## monoclinic Hg3BiI3 [Pm]
HSE06 results
remark: doubtful: it includes the strain energy of another functional's geometry
formation energy: -0.31 eV per atom

## tetragonal PtCoGeSi [P4mm]
LDA results
formation energy: -0.38 eV per atom

## U2Cu4As5 [I4/mmm]
PBEsol+D3(BJ) results
formation energy: -0.32 eV per atom

## TiCo7 [P-6m2]
r2SCAN+rVV10 results
remark: doubtful: it includes the strain energy of another functional's geometry
formation energy: -0.03 eV per atom

## tetragonal Ta3Pt2 [I4/mmm]
RPA@r2SCAN results
formation energy: -0.52 eV per atom

## tetragonal Ti4CrN5 [I4/mmm]
SCAN+rVV10 results
remark: doubtful: it includes the strain energy of another functional's geometry
formation energy: -1.82 eV per atom

## NiIn2SnO6 [R3]
HSE06 results
formation energy: -1.58 eV per atom

## trigonal Cs2YScTe4 [P-3m1]
LDA results
remark: doubtful: it includes the strain energy of another functional's geometry
formation energy: -1.33 eV per atom